DFT results

Formula  Space group  Theory  Result
TiBeSi  P63/mmc  r2SCAN  mean atomic volume 12.6 Å³ per atom
Li7RuO6  R3  r2SCAN  formation energy per atom -1.86 eV/atom